Calculated properties

When tetragonal HfGeSe (P4/nmm, No. 129) is calculated with r2SCAN+rVV10, the modulus of rigidity (G) is 81 GPa and the Young modulus is 199 GPa.

When orthorhombic DyScS3 (Pnma, No. 62) is calculated with r2SCAN+rVV10, the modulus of rigidity (G) is 41 GPa and the Young modulus is 105 GPa.